DFT results

r2SCAN run on TcSb in P213, cubic finished: volume per atom = 18.1 Å^3/atom
r2SCAN run on IrCu in P63/mmc, hexagonal finished: volume per atom = 13.1 Å^3/atom
PBE0 run on Ga3F8 in C2/c, monoclinic finished: volume per atom = 12.6 Å^3/atom
r²SCAN+D4 run on GaSi4Te in R3m, rhombohedral finished: volume per atom = 23.2 Å^3/atom